compound & symmetry & system & method & remark & result \\
\hline
cuprite Cu₂O & - & magnesium on the copper site complexed with a vacant oxygen site, charge -1, atom: O with 1 Mg at 1.90 Å and 3 Cu at 1.90 to 2.23 Å, part of the defect & DFT-r2SCAN & - & net Bader charge on O in the ground state -1.26 e; Δq_Bader(O) relative to the pristine bulk -0.16 e \\
amorphous In-Zn oxide (In:Zn = 2:1) & - & O atom (neighbours Zn at 1.94 Å (which has 4 O), In at 2.15 Å (6 O), Zn at 2.21 Å (5 O), In at 2.23 Å (5 O)), defect-free, quenched sample 4, 1 eV broadening, energy scale calibrated to ZnO's measured peak & r2SCAN with a full core hole & not checked against measurements; a learned potential made the glass & X-ray absorption cross-section σ at O K-edge peak 1 of 3 1.02 Mb; maximum cross-section σ_max of O K-edge absorption peak 2 of 3 0.71 Mb; absolute height of the 3rd of 3 oxygen K-edge absorption peaks 0.53 Mb \\
elementary step HCOOH(ad) → HCOO(ad) + H(ad) on acac-modified Ir(211) (ligand density 1.6 nm⁻²) & - & 1.82 nm² cell, acac: acetylacetonate & harmonic transition-state theory on RPBE//rev-vdW-DF2 & the layer has a lower arrangement that the search missed; counts from the reactant's rearranged layer; the top may be too high, as its layer is in a higher form than the reactant's; the search may have missed a lower arrangement of the layer; any barrier to entering the layer is left out & log10 of the reactive sticking probability at 300 °C, assuming no blocking by the layer -2.2 \\
SiO₂-covered Si(001) & - & Si atom (bonded to 1 H at 1.50 Å, 1 O at 1.73 Å and 3 Si at 2.35 to 2.53 Å; bonded to the added H; 0.6 Å into the Si from the interface) at a regular Si-Si bond with added H (charge -1; 0.3 Å into the amorphous SiO2 from the interface) in a stack & PBEsol ΔSCF on HSE06 geometries & atoms' shifts narrowly missed their lab check; one small model of the interface; the passivant doesn't stay bonded at the defect; the frozen core made Si's shifts 12% too large in test molecules & ΔEB(Si 2p) referenced to the mean EB inside the Si without the defect -0.09 eV; Si 2p initial-state shift with respect to the average binding energy in the interior of the silicon without the defect -0.44 eV; Si 2p BE shift due to core-hole screening, relative to the mean line inside the Si in the absence of the defect 0.35 eV \\
molybdenite (MoS₂) & P6₃/mmc, #194 & oxygen on the sulfur site complexed with a vacant molybdenum site, 2H polytype, at the measured lattice, charge -2, C1 symmetry, atom: the defect's O, with 2 Mo as neighbours & DFT-r2SCAN & the structure may be metastable in r2SCAN & Mo–O–Mo bond angle 98 deg \\
HCOOH* → HCOO* + H* on EtCp-precovered Mo(110) (2.3 EtCp/nm²) & - & slab area 1.75 × 10⁻¹⁴ cm² per cell & rev-vdW-DF2 & this method missed its lab check on clean surfaces' barriers; the clean surface's cell may differ in width & ΔETS relative to the clean surface (gas-phase reference for both) 0.01 eV \\
transition state of the gas-phase ligand exchange Ti(N(CH3)2)4 + SiH2Cl2 → TiH(N(CH3)2)3 + SiHCl2N(CH3)2 & - & step 1 of the 2-step singlet mechanism & ωB97X-D3(BJ) & - & Ti-N bond length (bond that breaks during the reaction) 2.13 Å; Mayer bond order of the Ti–N bond broken in the reaction 0.50; Si-H bond length (bond that breaks during the reaction) 1.56 Å; Mayer bond order of the Si–H bond broken in the reaction 0.64; titanium–hydrogen distance for the bond that the reaction forms 1.99 Å; Mayer bond order (MBO) of the Ti–H bond created during the reaction 0.27 \\
interstitial O near the a-Al₂O₃/a-SiO₂ interface & - & 0.3 Å into the amorphous SiO2 from interface 2, bonded to 1 Al + 1 O + 1 Si at charge 0, bonded to 3 Al at charge -2 & DFT-HSE06 & one site in one model; its depth differs with its charge & net spin polarization N↑ − N↓ in charge state -1 1 μ_B; closest-neighbor bond length of the O atom, to Al, charge state -1 1.831 Å; partial charge of the oxygen atom from intrinsic atomic orbitals, charge state -1 -0.67 e; Hirshfeld spin moment of the O atom carrying the most spin, charge state -1 0.47 μ_B \\
one chlorine atom introduced into the amorphous Ta₅₀N₃₂O₁₈ structure & - & in one cell, at the most stable site, with nearby atoms Ta 2.45, Ta 2.47, Ta 2.60, O 2.68, O 2.70, O 2.79, O 2.80 Å away & DFT-r2SCAN & a most stable site has a host atom moved to another place, and a lower one may have been missed; a learned potential made the glass & AIM charge of Cl -0.62 e; approximate partial atomic volume of chlorine 12.4 Å3; largest displacement of any host atom (here O) 4.23 Å \\
perovskite-phase BaTiO₃ with La occupying 1 of the Ba sites and Ga occupying 1 of the Ti sites in 8 formula units & - & 1 SQS cell, unstressed, sp. gr. R3m, apc ≤ bpc ≤ cpc & DFT (LDA) & not checked against measurements; the cell is polar, so this may be a frozen ferroelectric's response; includes local shifts around the defects & ionic contribution to the polarization based on formal charges 11.0 μC/cm² \\
amorphous In-Ga-Zn-O (In:Ga:Zn = 2:1:3) & - & O atom (bonded to 2 In, 1 Ga and 1 Zn; to 1 In, 1 Ga and 1 Zn without the defect; 3.79 Å from the defect) at an O vacancy holding one H (charge +1; as H on metal; the missing O was bonded to 1 In, 1 Ga and 1 Zn; nearest metals Zn at 1.9 Å, In at 2.2 Å, In at 3.0 Å, Zn at 3.1 Å and Zn at 3.1 Å) & DFT-r2SCAN & not checked against measurements; a learned potential made the glass; includes a lasting rearrangement of the glass; without the cell's charged background, about 0.2 eV higher per unit of positive charge; with the core hole its sign may differ & O 1s binding energy shift without final-state effects, relative to the O average in the defect-free film 0.33 eV; defect-induced initial-state shift in the O 1s binding energy of the same atom 0.66 eV \\
bare Co(0001) & - & ordered monolayer of the alkyne C20H38 (R-C≡CH → RCC* + ½ H2, R = octadecyl), 5.44 molecules per nm², 2 per cell & rev-vdW-DF2 & not checked against measurements; uncertain by about 0.2 μB & spin moment change Δms of the FM slab on coating -1.7 μB per molecule \\
interstitial O near the interface of amorphous Al2O3 on amorphous InGaZnO4 & - & 0.9 Å into the amorphous Al2O3 from interface 2, bonded to 2 O at charge +2, bonded to 3 Al at charge -2 & DFT-HSE06 & one site in one model; its depth differs with its charge; this method missed its lab check & A_iso(17O) of the atom with the highest spin population, q = +1 -55.2 MHz \\
Cu(111) (clean surface) & - & Mo atom (in Cl2MoO; bonded to O and 2 Cl, and to 4 Cu of the surface) of the adsorbed product of the step MoO2Cl2 → MoOCl2* + O*, θ = 1.14 nm⁻² & PBEsol ΔSCF on r2SCAN+rVV10 geometries & not checked against measurements; not fully relaxed in its magnetic state; the product may have lower forms; less sure for a transition metal in a compound & vacuum-referenced Mo 3d5/2 binding-energy shift (work function of the adsorbate-free surface added) vs. gas-phase MoO₂Cl₂ (Mo bonded to 2 O and 2 Cl) -5.37 eV \\
amorphous In-Ga-Zn oxide (In:Ga:Zn = 1:2:1) & - & Ga atom (bonded to 4 O; 3.75 Å from the defect) at an O vacancy (charge 0; the missing O was bonded to 1 In and 2 Ga; nearest metals Ga at 1.6 Å, In at 1.9 Å, Ga at 2.4 Å, Zn at 2.8 Å and In at 3.6 Å) & DFT-r2SCAN & not checked against measurements; a learned potential made the glass; with the core hole its sign may differ & Ga 1s binding energy shift without final-state effects, relative to the Ga average in the defect-free film -0.05 eV; defect-induced initial-state shift in the Ga 1s binding energy of the same atom -0.05 eV \\
α-cristobalite SiO₂(101) surface with 4.9 single silanol groups per nm² & - & band of the O-H stretch of weakly hydrogen-bonded OH bonded to Si (the higher in wavenumber of 2 such; 2 modes per cell) at the reacting site after the step Sn-O-H* + HfCl4 → Sn-O-HfCl3* + HCl (earlier: SnCl4 binds at O-H and loses Cl as HCl, then H2O replaces the grafted group's Cl with OH, releasing HCl (three times)), computational cell 1.6 nm² in area & rev-vdW-DF2 & the product may have lower forms & bond length averaged over the stretching bonds 0.977 Å \\